Calculated properties

| Crystal | Symmetry | System | Theory | Remark | Result |
|---|---|---|---|---|---|
| bare Cu(111) | - | surface Cu atom (bonded to 9 Cu, and to Ru of the adsorbate; level with the adsorbate-free surface's top heavy atom; one of 2 alike) beside intact adsorbed tricarbonyl(1,3-cyclohexadiene)ruthenium, coverage 1.14 per nm² | r2SCAN on r2SCAN+rVV10 geometries | partly dissociated, with a bond stretched by over 18%; at best metastable, as a reacted form is lower | Bader charge of Cu (ground state) -0.01 e; Bader charge of Cu (with the core hole, counting its charge) 0.50 e |
| ZrN | Fm-3m | added Cu atom, having taken the site of one N, which it pushed off | DFT-r2SCAN | - | Bader charge of Cu -1.13 e; magnetic moment of Cu 0 μB; relaxation volume 20.7 Å³; shortest Cu-N distance 1.84 Å |
| pristine Cu2O(111) | - | surface Cu atom (bonded to H and O; 1.0 Å below the adsorbate-free surface's top heavy atom; one of 2 alike) beside reacted SiH4 (split into SiH3 (on Cu and O) and H (on Cu)), adsorbed at a surface density of 0.81 × 10¹⁴ per cm² | r2SCAN on r2SCAN+rVV10 geometries | another termination may be more stable; the surface is metastable, as it has a lower form; includes a rearrangement of the slab; other products may be lower | Bader charge of Cu (ground state) 0.37 e; Bader charge of Cu (with the core hole, counting its charge) 0.89 e |